According to r2SCAN+rVV10, the (203) surface of TlRuI3 [Pnma] (remark: may be polar) has a specific surface energy of 0.3 J/m². At the r2SCAN+rVV10 level, Na2SnGeI3Br3(0001) surface [R3, rhombohedral] shows a specific surface energy of 0.2 J/m².